First-principles data

crystal  system  method  remark  nuclear quadrupole coupling constant C_Q of ¹⁷O [MHz]
InGaZnO4 (amorphous, quench rate = 3 K/ps)  O atom (bonded to 2 Ga and 1 Zn; to 2 Ga and 2 Zn without the defect; 2.65 Å from the defect) at an O vacancy holding one H (charge -1; as H on metal; the missing O was bonded to 2 In, 1 Ga and 1 Zn; nearest metals In at 1.3 Å, In at 2.1 Å, Ga at 2.3 Å, Zn at 2.7 Å and Ga at 3.4 Å)  LAK on r²SCAN geometries  such values missed their lab check; a learned potential made the glass; metals trap two of the electrons, and in HSE06 such forms are almost never as stable as charge +1  4.48